metathesis reaction RuOF4 + SiH(CH3)3 → RuH(O)F3 + SiF(CH3)3 in the gas phase | ωB97X-D3(BJ) (remark: a species has a lower, rearranged form) | Ru-H distance (new bond in the first product) 1.56 Å | Ru-H Mayer bond order (new bond in the first product) 0.89 | Hirshfeld charge on the Ru in the first product 0.88 e